Simulation summary

With hybrid DFT (HSE06), we obtain for the Hf_In-W_In complex in InGaZnO4 (space group #10) (an ordered alloy) a total magnetisation (charge state +3) of 1 μ_B and a total magnetisation (charge state +2) of 2 μ_B.